r²SCAN run on Na2CeMgS4 (space group P2/m) finished: minimum magnesium–sulfur bond distance d_min = 2.66 angstrom, minimum cerium–sulfur bond distance d_min = 2.68 angstrom, minimum sodium–sulfur bond distance d_min = 2.87 angstrom
r²SCAN shifted to the HSE06 gap run on orthorhombic CuCoGeS₄ (space group Imma) finished: n(0) = 3.48, optical dielectric constant = 12.1, 589 nm refractive index = 4.16, long-wavelength birefringence = 0.018, refractive-index anisotropy at 589 nm = 0.117, E_onset (direct absorption, α = 1/μm) = 1.12 eV
r²SCAN+rVV10 shifted to the HSE06 gap run on CsGaSnS4 (space group P21/m) finished: n(589 nm) at 27° from c = 2.12, RI at 589 nm (along b) = 2.13, refractive index n at 11° from [100] (λ = 589 nm) = 2.34
r²SCAN shifted to the HSE06 gap run on tetragonal SrEuCu₂S₂F₂ (space group P4mm) finished: n_o(589 nm) = 2.39, index of refraction for c-polarized light (589 nm) = 2.23
r²SCAN run on monoclinic MnPt₃Al intermetallic (space group C2/c) finished: maximum integrated spin magnetization within an atomic sphere = 3.90 μ_B
HSE06 run on AlCl3 (space group C2/m) finished: computed E_gap = 6.58 eV
r²SCAN run on Mn2AuC (space group R-3m) finished: real part ε_1 of the complex permittivity for 633 nm light = -4.6, ε_2 at 633 nm = 21
r²SCAN run on 3C-SiC (space group F-43m) finished: electron effective mass m* = 0.30 mₑ; vs experiment: electron mass = 0.31 m_e (zincblende)